HSE06 hybrid DFT gives CuGaCl2I2 (P1) a calculated widest gap near the Fermi level of 3.556 eV and a calculated gap between filled and empty levels of 3.556 eV.
DFT (PBEsol) gives Hf2MnRh (P4/mmm) (remark: doubtful) a mean Fermi velocity of 3.066 10⁵ m/s.
SOGGA predicts that neutral V_Al (site 3 of 3) in TiRh4Al3 (P4/mmm) (32-atom cell, chemical potentials of the pure elements) (remark: doubtful: it includes the strain energy of another functional's geometry) has a formation energy of 2.41 eV.
DD-r2SCANH gives SrCF (C2/m) a calculated widest gap near the Fermi level of 6.941 eV and a calculated gap between filled and empty levels of 6.941 eV.
SevenNet-l3i5 (machine-learned potential) predicts that Sc3Pt2 (P-3m1) has a formation energy of -1.09 eV per atom.
HSE06 hybrid DFT gives the (11-20) surface of ZrTi3C2S2 (P3m1) (6.5 Å film) a work function of 3.48 eV.
PET-OMat-S (machine-learned potential) predicts that Mn2Fe2PdPt5Ni6 (Fmm2) has a bulk modulus of 178 GPa.
DFT (PBEsol) predicts that the (1 1 0) facet of VMn2Co (Fm-3m) (4.0-Å-thick slab) (remark: doubtful: two programs disagree under PBEsol) has a density of states within about 0.2 eV of the Fermi level of 1.156 states/eV per atom.